Crystal	Case	Functional	Remark	Result
the reaction Al(Me-amd)(CH3)* → Al(Me-amd)* + CH3* on Al-terminated Ni2Al3(10-11)	Me-amd: N,N'-dimethylacetamidinate	RPBE//rev-vdW-DF2	the saddle has no imaginary mode on a rigid slab	reaction barrier measured from the adsorbed reactant 1.72 eV
a-HfO2/a-Al2O3 interface with a nearby oxygen vacancy	5.0 Å deep in a-Al2O3, measured from interface 1	HSE	one site in one model; the defect moves or rebonds away from this site; an unsure charge correction; a lower structure may be missing; this method missed its lab check	trap energy ET − EV for the +2/0 transition, with respect to the a-HfO2 valence band 3.95 eV
bare InP(110)	band of the rock of CH3 bonded to Si (mixed with the antisymmetric Si-C stretch of CH3 bonded to Si; the 4th highest in wavenumber of 4 such; 2 modes per cell) at the reacting site after the step SiMe3(NMe2) → SiMe3* + NMe2*, 1.5 nm² surface cell	GGA-PBEsol	not checked against measurements; the product may have lower forms	infrared intensity per cell for polarization perpendicular to the surface 0.1 km/mol
wurtzite-phase Zn0.67Mg0.33O (0001) layer between two grounded Si-terminated CoSi2 (111) contacts	8 cation planes thick, ordered alloy with zigzag chains of the rarer cation, fluorite-type CoSi2 strained to fit the film, single domain, at the interface that the polarization points toward	r2SCAN+rVV10	not checked against measurements; an electrode reconstructed; an interface reacted	N_contacts/A for Zn(film)–Si(electrode) 7.3 per nm²; closest Zn(film)···Si(electrode) contact 2.49 Å; avg. contact length, film Zn to electrode Si 2.51 Å; N_contacts/A for Mg(film)–Si(electrode) 1.2 per nm²; closest Mg(film)···Si(electrode) contact 2.77 Å; avg. contact length, film Mg to electrode Si 2.77 Å